Simulation summary

perovskite CaTiO3 with 1 Al for Ti and 1 F for O in 8 formula units, lowest arrangement found, stress-free, space group P1, pseudocubic axes a ≤ b ≤ c
functional: GGA-PBEsol
remark: not checked against measurements; the cell is polar, so this may be a frozen ferroelectric's response; includes local shifts around the defects
ionic polarisation (point-charge model, formal valences): 7.0 μC cm⁻²

bare m-HfO2(-111) surface, etch step CF3I(g) → CF3 (on 1 Hf and 1 O) + I (on 2 Hf) (CF3I breaking its C-I bond), 1.31 nm² surface cell
functional: HSE06-D3(BJ)//r2SCAN+rVV10
remark: not checked against measurements
binding energy of the reactant on the surface before reaction (negative if bound): -0.75 eV
reaction energy ΔEr from the isolated reactants to the product: -3.15 eV

Co(CH2CHCH)_ads → Co_ads + CH2CHCH_ads on Co/Si-terminated CoSi(100)
functional: RPBE//rev-vdW-DF2
forward barrier Ea,fwd, referenced to the adsorbed reactant: 1.40 eV

an adatom of Na on free-standing monolayer h-BN
functional: r2SCAN+rVV10+SOC
remark: the conduction band edge is a weakly bound state; such values missed their lab check
(+/0) charge transition level below the CBM: 2.91 eV

amorphous multicomponent oxide with In, Ga and Zn cations in a mole ratio of 1:3:6, Zn atom (bonded to 4 O at 1.92 to 2.27 Å), quenched structure 1, no defects
functional: r²SCAN
remark: such values missed their lab check; a learned potential made the glass
⁶⁷Zn C_Q: 33.8 MHz
ηQ: 0.32

monolayer MoS2
functional: HSE06+D3(BJ)//r2SCAN+rVV10
remark: a thin slab's edges, which may be those of its other face
valence band maximum relative to the vacuum level: -6.38 eV
conduction band minimum relative to the vacuum level: -4.23 eV

alpha-silicon nitride, substitutional Fe impurity at the Si site, 6c site, 4-fold coordinated by nitrogen, average site–N distance 1.74 Å
functional: HSE
remark: a charge may not be stable; this method missed its lab check
max. stable charge state q: 1 e

transition state for the gas-phase ligand-exchange reaction TiBr4 + BCl3 → TiBr3Cl + BBrCl2, reaction step 1 of 2 on the singlet potential energy surface
functional: ωB97X-D3(BJ)
d(B–Br) for the bond formed by the reaction: 2.42 Å
Mayer bond order for the boron–bromine bond established in the course of the reaction: 0.45

P21/c ZrO2 with 18.8% of the cations replaced by Er, charge-balanced by O vacancies at 4.69% site concentration, unstressed, disorder represented by a single Zr26Er6O61 quasirandom cell
functional: HSE06 on r2SCAN+rVV10 geometries
remark: not checked against measurements; the polar phase is strongly distorted; a more distorted form of the stress-free polar phase is lower; 4f levels left out
highest occupied state relative to that of the ferroelectric Pca2_1 phase (anion alignment): -0.07 eV
lowest unoccupied level relative to that of the polar Pca21 phase, aligned at the anions: 0.02 eV

gas-phase reaction Ga(iPr-fmd) → Ga + iPr-fmd, iPr-fmd: N,N'-diisopropylformamidinato
functional: a collision-limit estimate on PBE0-D3(BJ)
remark: not checked against measurements
log10 of an upper bound on the high-pressure rate constant in s⁻¹ at 200 °C: -21.0
log10 of an upper bound on the high-pressure rate constant in s⁻¹ at 300 °C: -14.3
log10 of an upper bound on the high-pressure rate constant in s⁻¹ at 400 °C: -9.6

CaNi2P2 (#139)
functional: r²SCAN
remark: not checked against measurements
ρ₀λ product along a (constant mean free path approximation): 13.8 ×10⁻¹⁶ Ω m²
ρλ along the c axis at constant λ: 10.1 ×10⁻¹⁶ Ω m²
product of bulk resistivity and electron mean free path, averaged over current directions, with constant mean free path: 12.3 ×10⁻¹⁶ Ω m²

V_O defect in the interface region of a-Al2O3 on a-InGa3Zn2O8, 2.8 Å from interface 2 in a-InGa3Zn2O8, coordinated by 3 Ga and 1 Zn
functional: HSE
remark: one site in one model
total spin magnetisation in charge state +1: 1 μB
shortest Ga-Ga distance across the vacancy in charge state +1: 3.11 Å
highest Hirshfeld atomic spin density, on Ga, q = +1: 0.36 μB

Ta(HCl)NCl* decomposition to TaNCl* and HCl* over the N-terminated (10-11) facet of epsilon-TaN
functional: harmonic transition-state theory on optB88-vdW//rev-vdW-DF2
remark: the same calculation in rev-vdW-DF2 missed its lab check on barriers; a reactant or product has no intact minimum
log₁₀ of the forward rate constant kf (s⁻¹) at 200 °C: 9.6
log₁₀ of the forward rate constant kf (s⁻¹) at 300 °C: 10.2
log₁₀ of the forward rate constant kf (s⁻¹) at 400 °C: 10.7

adsorbed Al(C2H5)Br2 on Al/Sc-terminated Al3Sc(111)
functional: rev-vdW-DF2
remark: some starts fell apart, so it may be short-lived
ΔZPVE on adsorption: -0.01 eV
net charge of the adsorbed species by Bader analysis: -0.85 e
work function shift on adsorption at 1 adsorbate per 1.16 nm²: 0.04 eV
highest adsorbate normal-mode frequency (harmonic approximation): 2983 1/cm

(101) face of alpha-cristobalite SiO2 with 2.4 O-bound trimethylsilyl groups and 2.4 OH groups per square nanometre, intact adsorbed TaCl5, surface coverage 0.61 nm⁻²
functional: r2SCAN on r2SCAN+rVV10 geometries
remark: one of several forms of this termination
vacuum level with the adsorbate relative to that of the adsorbate-free surface: 0.40 eV

low-density amorphous structure of InGaZnO4 at 5.53 grams per cubic centimetre, O atom (bonded to 2 Ga and 1 Zn; 2.80 Å from the defect) at an O vacancy (charge 0; the missing O was bonded to 1 In, 2 Ga and 1 Zn; nearest metals Zn at 1.5 Å, Ga at 1.7 Å, Ga at 2.3 Å, In at 2.4 Å and Ga at 3.7 Å)
functional: LAK on r2SCAN geometries
remark: such values missed their lab check; a learned potential made the glass
¹⁷O C_Q: 4.73 MHz

lutetium-doped GaN, hexagonal BN-like polymorph with planarity enforced, 16.7% cation-site doping, pinned to the wurtzite polymorph's (0001) surface mesh, biaxial in-plane strain of -3%, cation disorder from a single Ga40Lu8N48 SQS
functional: r²SCAN
remark: not checked against measurements
unit-cell dimension a: 3.174 Å
lattice constant c: 5.915 Å

amorphous multicomponent oxide with In, Ga and Zn cations in a mole ratio of 3:1:2, O atom (bonded to 3 In and 1 Zn; 2.65 Å from the defect) at an O vacancy (charge 0; the missing O was bonded to 2 In and 2 Zn; nearest metals Zn at 1.7 Å, In at 2.0 Å, Zn at 2.3 Å, In at 2.5 Å and In at 3.2 Å)
functional: HSE06 on r2SCAN geometries
remark: such values missed their lab check; a learned potential made the glass; it may ionize in a larger cell
¹⁷O C_Q: -2.64 MHz

cubic Y2O3 (Ia-3), interstitial H, charge -1
functional: r²SCAN
Y Bader charge averaged over 4 atoms located 2.3 Å from the center of the defect: 2.19 e
O Bader charge averaged over 3 atoms located 2.5 Å from the center of the defect: -1.45 e
O Bader charge averaged over 3 atoms located 2.6 Å from the center of the defect: -1.45 e
O Bader charge averaged over 3 atoms located 3.7 Å from the center of the defect: -1.47 e
O Bader charge averaged over 2 atoms located 4.1 Å from the center of the defect: -1.47 e
Y Bader charge averaged over 3 atoms located 4.4 Å from the center of the defect: 2.20 e

first intermediate in the aqueous cleavage of the Ge-O bond of Ge(OH)3-OGeH3 (a cluster model of GeO2) by HF with H3O⁺, 3 further explicit waters, etchant at 1 mol/L, its parts already together, associative path; at this point: adduct
functional: ωB97M-V/SMD//B3LYP-D4
WBI(Ge–O_leaving): 0.72
partial charge on the central Ge from IAO population analysis: 1.77 e
IAO atomic charge on the departing O atom: -0.90 e
WBI of the newly formed Ge–F bond: 0.49

the gas-phase dissociation Mo(CO)2(NO) → Mo(CO)(NO) + CO
functional: PBE0-D3(BJ)//ωB97X-D3(BJ)
remark: not checked against measurements; a ground state's spin is unsure
bond strength (BDE, 0 K): 1.82 eV

reaction Ni(tmeda)Cl2* + Si* → Ni(tmeda)Cl* + SiCl* on Ni/Si-terminated NiSi(111), tmeda: tetramethylethylenediamine
functional: harmonic transition-state theory on r2SCAN+rVV10//rev-vdW-DF2
remark: the same calculation in rev-vdW-DF2 missed its lab check on barriers; the surface itself rearranges; a much lower path may exist; only an estimate, as no saddle converged; further bonds break past the saddle
log10 of the forward rate coefficient in s⁻¹ per surface site at 200 °C, for unit coverages of the reactants: -6.3
log10 of the forward rate coefficient in s⁻¹ per surface site at 300 °C, for unit coverages of the reactants: -2.9
log10 of the forward rate coefficient in s⁻¹ per surface site at 400 °C, for unit coverages of the reactants: -0.6
common logarithm of the rate constant of the back reaction in s⁻¹ per site, at 300 °C and unit coverages: -15.4

a parallel bilayer of SnSe2 on ZrSe2 midway between AbC AbC and AbC BcA stacking, sites lettered from the bottom, anions in capitals, strained to a common lattice
functional: LDA
remark: not checked against measurements
total energy relative to the AbC AbC-stacked bilayer: 31.76 meV per unit cell
vertical separation between the closest atomic planes of neighboring layers: 2.965 Å
potential step ΔV (upper minus lower vacuum): -10.3 mV

reaction cyclo[CH2CH2CH2CH2CH2CH]* → cyclo[CH2CH2CH2CH2CHCH]* + H* on Al-terminated γ-TiAl(110)
functional: harmonic transition-state theory on r2SCAN+rVV10//rev-vdW-DF2
remark: the same calculation in rev-vdW-DF2 missed its lab check on barriers; the slab's lower magnetic state isn't used
log₁₀ of the forward rate constant kf (s⁻¹) at 200 °C: 3.2
log₁₀ of the forward rate constant kf (s⁻¹) at 300 °C: 5.0
log₁₀ of the forward rate constant kf (s⁻¹) at 400 °C: 6.3
common logarithm of the rate constant of the back reaction in s⁻¹ per site, at 300 °C and unit coverages: 1.7

ZrSe2 monolayer supported on a polar α-In2Se3-like In2S3 monolayer, 1×1 ZrSe2 on the octahedral side of a 1×1 polar layer, the latter strained to match with its dipole pointing away from the interface
functional: r2SCAN+rVV10
remark: not checked against measurements
Γ-point valence band edge referenced to the upper vacuum level: -6.007 eV
wavefunction weight on layer 1 from the bottom at the valence band edge Ev: 0.00 %
wavefunction weight on layer 2 from the bottom at the valence band edge Ev: 100 %
conduction band minimum at Γ relative to the top vacuum level: -5.537 eV
projected weight of the lowest-energy conduction band state on layer 1 from the bottom: 96 %
projected weight of the lowest-energy conduction band state on layer 2 from the bottom: 4 %

gaseous CH3I, name: iodomethane
functional: ωB97M-V without VV10//ωB97X-D3(BJ)
permanent dipole moment: 1.68 D

bixbyite indium oxide (#206), substitutional Ni impurity at the In site, charge 0, spin 1/2, on the In site with 6 O at a mean 2.18 Å, about Ci symmetry, nucleus: Ni with 6 O at 1.96 to 2.18 Å, part of the defect and with the most spin
functional: HSE
remark: transition-metal guests' couplings missed their lab check; much of the isotropic part may be the PAW potential's error; the orbital term is left out, and may be large
⁶¹Ni A-tensor principal value (smallest in magnitude): -91.5 MHz
⁶¹Ni principal hyperfine coupling constant of intermediate magnitude: 93.3 MHz
largest-magnitude eigenvalue of the nickel-61 hyperfine coupling tensor: 114 MHz
core-polarisation contribution to a_iso(⁶¹Ni): 102 MHz

gaseous Y(MeCp)2⁻, singlet, anion of: bis(methylcyclopentadienyl)yttrium
functional: ωB97X-D3(BJ)
zero-point vibrational energy (ZPVE): 6.060 eV

fcc Cu(111) / Pmmn Cu3Al(100) junction, stacking listed from the bottom, 4:1 coincidence supercell, up to 1.1% strain, close-packed rows aligned
functional: PBEsol + Landauer transport
remark: the same calculation in r2SCAN missed its lab check on sharp joins of pure metals; an idealized interface
RA product: 0.265 fΩ m²
mean electron reflection probability for incidence from the lower Cu: 23.7 %
average electron reflection probability on incidence from the upper Cu3Al: 21.0 %
Landauer–Büttiker conductance per unit area: 0.8429 ×10¹⁵ S/m²

bare C54-TiSi2(001), MoO2Cl2 adsorbed on a full inhibitor layer of pyridine (bound by pyridine → C5H4N* + H*; 3.8 per nm²), 1.57 nm² cell
functional: transition-state theory on r2SCAN+rVV10
remark: not checked against measurements; it binds more strongly between the inhibitors; the adsorbed precursor is ionized, so this holds only at about one per cell; the slab has a lower form; with estimated vibrations
Arrhenius activation energy of molecular desorption at 400 °C: 1.21 eV
log10 of the frequency factor for molecular desorption in s⁻¹ at 400 °C: 16.4
log10 of the rate coefficient for molecular desorption in s⁻¹ at 250 °C: 4.8
log10 of the rate coefficient for molecular desorption in s⁻¹ at 400 °C: 7.4
log10 of the rate coefficient for molecular desorption in s⁻¹ at 550 °C: 9.0

bare Co(0001), surface Co atom (bonded to 9 Co, and to C of the adsorbate; level with the adsorbate-free surface's top heavy atom) beside reacted PhSH (split into C6H5S (on Co) and H (on Co)), coverage 1.19 per nm²
functional: RPBE ΔSCF on r2SCAN+rVV10 geometries
remark: its lab check passed, but had no case like this; its calibration, in a metal, may not carry over; other products may be lower; about the mean of a spin-split line
Co 2p3/2 core-electron binding energy (CEBE) from EF on a scale anchored to one measured line: 778.11 eV

aqueous-phase complex formation equilibrium [Fe(H2O)6]³⁺ + CH3S⁻ ⇄ [Fe(CH3S)(H2O)5]²⁺ + H2O, ligand, in any protonation state: methanethiolate
functional: ωB97M-V/C-PCM//B3LYP-D4 with no outer waters
remark: the same calculation in ωB97M-V/SMD missed its lab check; a ligand is largely a radical, so the oxidation state is only formal
log stability constant (log₁₀ K) at 25 °C: 33.3